| formula | system | method | remark | result |
|---|---|---|---|---|
| the reaction CH3CHCH2* → CH3CCH2* + H* on N-terminated ε-TaN(10-11) | - | r2SCAN+rVV10//rev-vdW-DF2 | not checked against measurements | reaction energy with each species adsorbed separately -0.63 eV |
| reaction Mo(CH2CHCH2)Cp(CO)2* + O* → Mo(cyclo[CCHCHCHCH])(CH2CHCH2)(CO)2* + OH* on Mo(111) | - | RPBE//rev-vdW-DF2 | this method puts whole depositions too far uphill | reaction energy with each species adsorbed separately -0.82 eV |
| SiCO glass without hydrogen (carbon content 9 at.%, represented by Si<sub>42</sub>C<sub>10</sub>O<sub>64</sub>) | reaction Si-C + H2 → Si-H + H-C of one molecule with one Si-C bond, lowest found in a search over such bonds | r2SCAN+rVV10 | this method missed its lab check on reaction energies; the glass is a bond-switching model | energy of the product minus that of the free molecule plus the empty glass -1.30 eV |
| clean Cu(111) | reaction iPrOH → OiPr* + H* (by O-H scission; iPrOH = isopropanol), 0.88 nm² cell | rev-vdW-DF2//r2SCAN+rVV10 | not checked against measurements | final-state energy with products adsorbed, relative to reactants at infinite separation -0.49 eV |
| the reaction CH3CH2O* → CH3CHO* + H* on Co(0001) | - | optB88-vdW//rev-vdW-DF2 | not checked against measurements | reaction energy with each species adsorbed separately 0.40 eV |
| surface reaction RhH(CO)<sub>2</sub>(ads) + H(ads) → Rh(CO)<sub>2</sub>(ads) + H<sub>2</sub>(ads) on Rh(111) | - | rev-vdW-DF2 | this method puts whole depositions too far uphill | reaction energy with each species adsorbed separately 0.44 eV |
| amorphous SiO<sub>2</sub> with 4.1 OH/nm² | reaction [C4H7O2]* + HfCl4 → Cl* + [C4H7O2]HfCl3 at a full inhibitor layer of butanoic acid (bound by nPrCOOH + OH* → C4H7O2* + H2O; 3.4 per nm²), 1.45 nm² cell | r2SCAN+rVV10 | not checked against measurements; one patch of a glass that a learned potential made; the slab has a lower form | final-state energy with products adsorbed, relative to reactants at infinite separation -1.26 eV |
| SiHF<sub>2</sub>* -> SiHF* + F* on RhSi(011) with the MnP structure, Si-terminated, in the b < a < c setting | - | RPBE//rev-vdW-DF2 | not checked against measurements | reaction energy with each species adsorbed separately -0.19 eV |